We ran r²SCAN, without spin-orbit coupling, over all directions on Y2AuAlO5 (P31m) and found that its m_e* is 0.84 mₑ. When SnGe4O(AsO4)6 (R-3) is calculated with r²SCAN+rVV10, the m_e* is 0.47 mₑ. We ran HSE06 with spin-orbit coupling where it matters, over all directions on Tl₂GeO₃ (C2/c) (carriers: electrons) and found that its m_e* is 0.63 mₑ. When Na₃NbSe₄ (P4̄2₁c) is calculated with r²SCAN+rVV10, the m_e* is 1.20 mₑ. We ran r2SCAN on TiSn₂O₆ (P4₂/mnm) and found that its m_e* is 1.06 mₑ. We ran r²SCAN+rVV10 on CaMg₂Mn₂(CN₂)₅ (C2/m) and found that its m_e* is 1.73 mₑ. We ran r²SCAN+rVV10, without spin-orbit coupling, over all directions on BaIn₂Te₄ (Cccm) and found that its m_e* is 0.48 mₑ. We ran HSE06 with spin-orbit coupling where it matters, over all directions on ordered Mg₀.₈Cd₀.₂O (I4/m) and found that its m_e* is 0.34 mₑ. When CsGaSe₂-mC16 is calculated with r²SCAN+rVV10, without spin-orbit coupling, over all directions, the m_e* is 0.74 mₑ. We ran HSE06 with spin-orbit coupling where it matters, over all directions on InAlO₃ (Pna2₁) and found that its m_e* is 0.32 mₑ. When Ba₂Ge₃SiO₁₀ (Pc) is calculated with HSE06 with spin-orbit coupling where it matters, over all directions, the m_e* is 0.55 mₑ. We ran r²SCAN+rVV10 on Na₂Bi₂HfTi₂O₁₀ (P2₁/c) and found that its m_e* is 1.54 mₑ. We ran r²SCAN+rVV10 on wurtzite AlAs (P63mc) and found that its m_e* is 0.32 mₑ. Experiment gives AlAs (F-43m) an electron mass of 0.35 m_e (density-of-states, approximate). We ran HSE06 with spin-orbit coupling where it matters, over all directions on orthorhombic MgSiN₂ (Pna2₁) and found that its m_e* is 0.37 mₑ. When Nd2Ge3O9 (P-1) is calculated with r²SCAN, without spin-orbit coupling, over all directions, the m_e* is 0.44 mₑ. We ran r²SCAN+rVV10 on Sn₃(SO₄)₂(SeO₄)₄ (P1̄) and found that its m_e* is 0.61 mₑ. When TlHo3(AsO4)4 (Pmmn) is calculated with r²SCAN+rVV10, the m_e* is 0.58 mₑ. We ran r²SCAN+rVV10 on ordered Ge₀.₅Si₀.₅O₂ (P3₁21) and found that its m_e* is 0.48 mₑ. We ran r2SCAN on BiAsO₄ (I4₁/a) and found that its m_e* is 0.59 mₑ. When BN (P6₃mc) is calculated with r²SCAN+rVV10, without spin-orbit coupling, over all directions, the m_e* is 0.50 mₑ. When ZnBeS₂ (P4₁2₁2) is calculated with r²SCAN, without spin-orbit coupling, over all directions, the m_e* is 0.46 mₑ. We ran r²SCAN+rVV10, without spin-orbit coupling, over all directions on As₂S₃ (Pmn2₁) and found that its m_e* is 0.93 mₑ. When BeSi4O9 (C2) (carriers: electrons) is calculated with HSE06 with spin-orbit coupling where it matters, over all directions, the m_e* is 0.51 mₑ. We ran r²SCAN+rVV10 on ScSbO4 (P2/c) and found that its m_e* is 0.58 mₑ. When Li₃Zn₂Be₂Al₃S₁₀ (P2₁) is calculated with r²SCAN, without spin-orbit coupling, over all directions, the m_e* is 0.43 mₑ. When Ga4SnSb2Te (I-42m) (carriers: electrons) is calculated with HSE06 with spin-orbit coupling where it matters, over all directions, the m_e* is 0.04 mₑ. When Cd4MnTeSe4 (I-4) is calculated with r²SCAN+rVV10, the m_e* is 0.10 mₑ. When SrSi₄O₉ (P321) is calculated with HSE06 with spin-orbit coupling where it matters, over all directions, the m_e* is 0.53 mₑ. We ran HSE06 with spin-orbit coupling where it matters, over all directions on BeSiN₂ (Pmc2₁) and found that its m_e* is 0.46 mₑ.